Calculated properties

compound & space group & case & functional & remark & result \\
\hline
B2PN & P-4m2, No. 115 & - & PBE & - & V/N 9 Å³/atom \\
(10-10) dinickel germanide surface & P63/mmc, No. 194 & film 7.0 angstroms in thickness & PBE & - & surface energy γ 1.5 J m⁻² \\
Bi2Br3I3 & - & 2D slab & PBE & doubtful & ionisation energy 6.8 eV \\
tantalum niobium boride TaNbB2 & Amm2, No. 38 & (010) slab, film 4.9 angstroms in thickness & LDA & - & electronic density of states near the Fermi level (within about 0.2 eV) 0.760 states/eV per atom \\
lead mercury zinc selenide PbHg2Zn3Se6 & Cm, No. 8 & - & PET-MAD-S 1.6 (machine-learned potential) & - & enthalpy of formation -0.6 eV per atom \\
(11-20) GeSnC2 surface & R3m, No. 160 & film 6.8 angstroms in thickness & WC & - & theoretical energy gap 0.0 eV \\
diarsenic tritelluride & C2/m, No. 12 & magnesium at the arsenic position (Mg_As) (next to 6 Te), 1 out of 12 & LDA & - & theoretical energy gap between occupied and unoccupied states 0.000 eV \\
tungsten(IV) sulfide & - & neutral tungsten-on-sulfur antisite (W_S) in a sheet, cell size N_atoms = 36 & PBEsol & doubtful & ionisation energy 4.9 eV \\